- Y2C3N6 [C2/m, monoclinic], (001)-plane biaxial strain: +2.4%: LC-ωPBE volume 13.2 A^3/atom
- Pb3Sn3S4Se2 [P3m1, trigonal]: DFT-LDA volume 24.9 A^3/atom
- TiAlB4 [P6/mmm], 2 + 2 superlattice: r2SCAN meta-GGA volume 8.5 A^3/atom
- InAl2P3 [I-4m2, tetragonal], (001)-plane biaxial strain: +2%: r2SCAN meta-GGA volume 22.5 A^3/atom
- PtCu2Al [F-43m, cubic]: r²SCAN+rVV10 volume 13.0 A^3/atom
- Co2SiGe2 [P-3m1, trigonal]: r2SCAN meta-GGA volume 12.8 A^3/atom
- KBr2Cl [R-3m, rhombohedral]: DFT-LDA volume 41.3 A^3/atom
- ordered In0.5Al0.5P0.5As0.5 [Pmm2, orthorhombic], (001)-plane biaxial strain: +2%: PET-OMAD-S (machine-learned potential) volume 24.4 A^3/atom